amorphous In-Ga-Zn oxide (In:Ga:Zn = 3:2:1), O atom (neighbours Ga at 1.91 Å (which has 4 O), In at 2.15 Å (4 O), In at 2.15 Å (6 O), Zn at 2.18 Å (5 O); 3.19 Å from the defect) at an O vacancy with one H 3.1 Å away (charge 0; as H on metal; the missing O was bonded to 2 In and 2 Ga; the metals nearest to the vacant site are Zn at 2.2 Å, In at 2.2 Å, In at 2.3 Å, In at 2.5 Å and Ga at 3.6 Å) / HSE06 on r2SCAN geometries (remark: a learned potential made the glass; it may ionize in a larger cell; this form is never the stable one in HSE06) / net s spin on the atom (in its PAW sphere): 0.009 electrons / net p spin on the atom (in its PAW sphere): 0.037 electrons
TiC (space group Fm-3m), dissolved Na, rich limits set by the pure elements or spontaneous vacancies, ignoring other compounds / r2SCAN meta-GGA (remark: not checked against measurements) / equilibrium activation energy of diffusion as an interstitial, from its most stable site (Ti-rich): 3.87 eV / equilibrium activation energy of diffusion as an interstitial, from its most stable site (C-rich): 4.67 eV
gaseous Hf(NMe2)3(OSiH3), name: tris(dimethylamido)(siloxo)hafnium / r2SCAN-D4//ωB97X-D3(BJ) (remark: not checked against measurements) / vertical ionization energy: 7.23 eV / adiabatic ionization energy: 6.81 eV
a-In–Ga–Zn–O with cation ratio In:Ga:Zn = 5:1:6, O atom (bonded to 2 In and 2 Zn at 2.01 to 2.16 Å), no defects, quench #7 / LAK on r2SCAN geometries (remark: such values missed their lab check; a learned potential made the glass) / quadrupole coupling C_Q of ¹⁷O: -1.95 MHz
indium zinc oxide (amorphous, 1 In per 1 Zn), O atom (bonded to 2 In and 2 Zn; 3.07 Å from the defect) at an O vacancy holding two H (charge +2; as one H on metal and a hydroxyl; the missing O was bonded to 3 In and 1 Zn; nearest metals Zn at 1.8 Å, In at 2.2 Å, In at 2.3 Å, In at 2.8 Å and In at 3.0 Å) / LAK on r2SCAN geometries (remark: such values missed their lab check; a learned potential made the glass) / quadrupole coupling C_Q of ¹⁷O: -3.46 MHz
SiO2 (silica), Si PKA, α-quartz type, PKA coordinated by 4 O, 180-atom supercell, 0 K, recoil direction [-0.06 -0.94 1 0.29], 48° from the direction to a bonded neighbor, impact parameter 1.2 Å with the O atom 1.1 Å ahead / r2SCAN molecular dynamics / greatest kinetic energy of any other atom (after a recoil of 11.9 eV): 1.4 eV / greatest kinetic energy of any other atom (after a recoil of 17.2 eV): 1.8 eV / greatest kinetic energy of any other atom (after a recoil of 20.6 eV): 2.1 eV / greatest kinetic energy of any other atom (after a recoil of 24.8 eV): 3.4 eV / greatest kinetic energy of any other atom (after a recoil of 29.7 eV): 2.6 eV / greatest kinetic energy of any other atom (after a recoil of 32.6 eV): 3.2 eV
the reaction CH3N(CH3)CHC(CH3)O* → N(CH3)2* + CH3C(CH)O* on Al/Cu-terminated η2-CuAl(001) (axes b < c < a) / r2SCAN+rVV10//rev-vdW-DF2 (remark: the same calculation in rev-vdW-DF2 missed its lab check) / activation barrier from the adsorbed reactant: 0.73 eV
unsupported (011) thin film of polar orthorhombic HfO2 (space group Pmn21) with a thickness of 5 metal-atom layers, indices based on a 3.4 × 5.1 × 3.8 Å cell, 1 HF uptake on each face per 43 Å² cell, faces named relative to the as-cut polar direction / LDA on r2SCAN+rVV10 geometries (remark: not checked against measurements; the film left that phase as it relaxed, and what it became depends on the search; rough, as the bare film leaves this phase) / energy change from the bare film (per HF taken up, negative if favorable): -2.369 eV
HfZrO4 (space group Pc), W on Hf's site next to a vacancy of O, polar orthorhombic phase, Hf and Zr in alternate (001) planes, charge 0, spin 1, on the O site with 2 Hf and 2 Zr at a mean 2.19 Å, about C1 symmetry, nucleus: Zr with 6 O at 2.07 to 2.21 Å, 3.33 Å from the atom with the most spin / PBEsol on HSE06 geometries (remark: hardly checked against measurements for such a metal; the isotropic part lacks core polarization) / axial ⁹¹Zr hyperfine coupling b (A∥ = a + 2b): 0.71 MHz
an N dangling bond (backed by three Ga) with added F near the interface of SiO2 on the polar faces of GaN, 1.1 Å into the GaN from interface 2, the N face, (000-1), of GaN against SiO2 / HISS (remark: one site in one model; the site was built around H, so may be tight; a lower structure may be missing; not checked against measurements) / passivation reaction energy (negative if exothermic) exchanging atoms with F2 molecules (Fermi level at mid-gap of GaN): -1.48 eV / passivation reaction energy (negative if exothermic) from HF, releasing 1/2 H2 (Fermi level at mid-gap of GaN): 1.56 eV
I substituted for one Ti atom 2.2 Å below the TiN(100) surface / rev-vdW-DF2 (remark: this method missed its lab check on pure metals; run without spin, though it may be magnetic; metastable, as the impurity lies over 1 eV lower away from the site) / substitution energy (I taken from gaseous HI minus ½ H2, Ti returned to solid Ti): 12.25 eV / segregation energy (from the like site 4.2 Å deep, negative if this site is favored): 0.81 eV
a-In–Ga–Zn–O with cation ratio In:Ga:Zn = 1:3:2, Ga atom (neighbours O at 1.82, 1.86 and 1.90 Å; H at 1.60 Å; nearest metal In at 2.97 Å; 1.6 Å from the defect) at an O vacancy holding one H (charge -1; as H on metal; the missing O was bonded to 2 In, 1 Ga and 1 Zn; nearest metals Ga at 2.1 Å, In at 2.2 Å, Zn at 2.2 Å, In at 2.4 Å and Zn at 3.2 Å) / HSE06 on r2SCAN geometries (remark: such values missed their lab check; a learned potential made the glass; it may ionize in a larger cell; metals trap two of the electrons, and in HSE06 such forms are almost never as stable as charge +1) / quadrupole coupling C_Q of ⁷¹Ga: -18.4 MHz / field-gradient asymmetry η: 0.52
Cl on O's site in amorphous In-Ga-Zn oxide (In:Ga:Zn = 3:1:1), mean over sites / HISS (remark: a learned potential made the glass; not checked against measurements; a lower hop is often missed; one hop doesn't show how mobile it is) / lowest single-hop barrier (charge +1, Cl moves to another place): 1.79 eV
interstitial O near the interface of amorphous HfO2 on amorphous SiO2, 5.0 Å into the amorphous SiO2 from interface 1, bonded to 1 O + 1 Si at charge 0, bonded to 2 Si at charge -2 / HSE06 hybrid DFT (remark: one site in one model) / net spin moment (charge state -1): 1 μB / length of the O atom's shortest bond, to Si (charge state -1): 1.644 Å / intrinsic atomic orbital (IAO) charge of the O atom (charge state -1): -0.56 e / largest Hirshfeld spin of one atom, on O (charge state -1): 0.80 μB
Cu (copper) (space group Fm-3m, cubic), cleavage fracture on a (100) plane decorated with In_Cu substitutional defects, In areal density 3.92 nm⁻², i.e. 1 per 4 in-plane primitive cells, uncharged cell, interlayer spacing 1.79 Å at the cut / r2SCAN+rVV10 on r2SCAN geometries (remark: not checked against measurements) / change in the rigid work of separation per In atom (from the pure crystal's): -0.92 eV / peak traction (in rigid separation, estimated at r2SCAN's peak opening): 21.7 GPa / relative change in the peak traction (from the pure crystal's, estimated at r2SCAN's peak opening): -14.1 %
bare (100) face of Si0.5Ge0.5 reconstructed into a p(2×2) pattern of tilted dimers, one impact of a neutral 35 eV Ar atom, incident along the normal, aimed at a point 0.1 Å from the highest Si atom, on a line that passes 0.10 Å from Si 0.9 Å below the top and 1.97 Å from Ge 3.1 Å below the top, slab at 0 K, at the moment of the greatest force on the projectile / r2SCAN molecular dynamics (remark: the slab is thin for this impact; one trajectory, not a mean) / depth of the projectile (below the host's highest atom, negative above it): -0.32 Å
Si dangling bond back-bonded to three C atoms near the interface of SiO2 on the polar (0001) and (000-1) faces of 4H-SiC, 0.8 Å into the 4H-SiC from interface 1, the Si face, (0001), of 4H-SiC against SiO2, total charge 0, reaction: among the atoms of Si-H + H2S, a step that breaks Si-H and S-H and forms Si-H, Si-S and O-H / r2SCAN + transition-state theory with a kT/h prefactor (remark: one path at one site in one model; a more direct path may be much lower; not checked against measurements) / log10 of the zero-point-corrected forward rate per second (at 125 °C): -4.2 / log10 of the zero-point-corrected forward rate per second (at 400 °C): 3.0 / log10 of the zero-point-corrected reverse rate per second (at 125 °C): 8.7 / log10 of the zero-point-corrected reverse rate per second (at 400 °C): 10.7
Sc-doped polar orthorhombic Hf0.5Zr0.5O2 (Pca2₁) with Sc on 12.5% of cation sites and charge-compensating vacancies on 3.12% of O sites, +2% biaxially strained (111) film, disorder represented by a single Hf14Zr14Sc4O62 SQS, concerted polarization flip, polar and spacer layers exchanging roles / DFT (PBEsol) (remark: the same calculation in r2SCAN+rVV10 missed its lab check; the polar phase is strongly distorted; real films switch at far lower fields) / intrinsic coercive field from the path's steepest slope (forward): 4.2 MV/cm / intrinsic coercive field from the path's steepest slope (backward): 3.1 MV/cm
reaction [Cr(H2O)6]³⁺ + Br⁻ ⇌ [CrBr(H2O)5]²⁺ + H2O in aqueous solution / ωB97M-V/C-PCM//B3LYP-D4 with no outer waters (remark: the same calculation in ωB97M-V/SMD missed its lab check) / log10 of the binding constant at 25 °C: 10.5
a bilayer of GaSe-type GaInSe2 (Se-In-Ga-Se from the bottom) on ZrSe2 in AbC BccB stacking, sites lettered from the bottom, anions in capitals, strained to a common lattice / HSE06 on r2SCAN+rVV10 geometries (remark: not checked against measurements) / valence band maximum relative to the vacuum above (at Γ): -6.009 eV / share of the valence band maximum on layer 1 from the bottom: 97 % / share of the valence band maximum on layer 2 from the bottom: 3 % / conduction band minimum relative to the vacuum above (at M): -4.688 eV / share of the conduction band minimum on layer 1 from the bottom: 99 % / share of the conduction band minimum on layer 2 from the bottom: 1 %
m-zirconia, Mg_Zr, spin magnetic moments of 1 and 0 μB in charge states -1 and -2, respectively / HISS (remark: one charge is never the lowest (negative U); such values missed their lab check) / vertical emission energy if radiative (electron capture at charge -1): 2.92 eV / vertical photoionization energy (electron release from charge -2): 6.01 eV
BN (space group F-43m), Zn on B's site, charge -1 / HSE06 (partly with r2SCAN force constants) + T-matrix (remark: not checked against measurements; the defect's scattering is probably a little low; a charged defect's resonance can depend on the cell's size) / lowest resonant phonon-scattering frequency (sharp or broad, from the scattering phase shifts): 7.0 THz
the reaction Al(CH3)3* → Al(CH3)2* + CH3* on Al-terminated RuAl(100) precovered with 2.5 Me-amd per nm², 1.61 nm² cell, Me-amd: N,N'-dimethylacetamidinate / optB88-vdW//rev-vdW-DF2 (remark: the same calculation in rev-vdW-DF2 missed its lab check on clean surfaces' barriers; the layer rearranges into a higher form than its reference, and a lower one may exist; the clean surface's cell may differ in width) / energy of the transition state less that on the clean surface, both relative to the gas: 0.39 eV
the aqueous oxidation of the Al-As bond of AlCl2(H2O)-AsH2 (a cluster model of AlAs) by H2O2, 3 further explicit waters, etchant at 1 mol/L, multistep oxidation / ωB97M-V/SMD//B3LYP-D4 (remark: this method missed its lab check; probably too high, as this functional overestimates saddles with a long O-O bond; includes the metal's uptake of water; the metal may hold too few waters) / electronic energy of the fourth transition state relative to the separated reactants (As-O forms, Al-As breaks and O-O breaks): -27.7 kJ/mol